Simulation summary

| Compound | Case | Functional | Remark | ²H NMR quadrupolar coupling parameter C_Q [MHz] | η (EFG) |
|---|---|---|---|---|---|
| a-InGaZnO$_{4}$ at a low density of 5.53 g/cm³ | H atom (neighbours In at 1.88 Å (which has 4 O), In at 1.92 Å (4 O); nearest O at 2.74 and 2.82 Å) at an O vacancy holding one H (charge +1; as H on metal; the missing O was bonded to 2 In and 1 Ga; nearest metals In at 2.0 Å, In at 2.2 Å, Ga at 2.9 Å, Ga at 3.1 Å and Zn at 3.2 Å) | LAK on r2SCAN geometries | such values missed their lab check, which had only other elements; a learned potential made the glass | 0.050 | 0.41 |